When the (010) surface of orthorhombic MgY3Pd2CuAl2 (Amm2, #38) (t_film = 6.2 Å) is calculated with vdW-DF-C09, the WF is 2.58 eV.
We ran HSE06 on the (0001) surface of 9R Li (R-3m) (7.4 Å film) (remark: doubtful) and found that its WF is 3.26 eV. Experimentally, Li (phase not stated) has a work function of 2.9 eV (polycrystal, flagged as not well substantiated, field emission).
When a thin film exposing the (001) face of Ir2Ni (approximately 12 Å thick, {110} in cubic notation, with palladium replacing the outermost iridium) is calculated with r²SCAN, the WF is 4.13 eV.
When the (100) surface of tetragonal Co4Pt3 (I4/mmm, #139) (t_film = 5.3 Å) is calculated with PBEsol (remark: doubtful: the cells may differ in a second way, such as a distortion that only some of them made, so their differences needn't come from the stated change), the WF is 5.07 eV.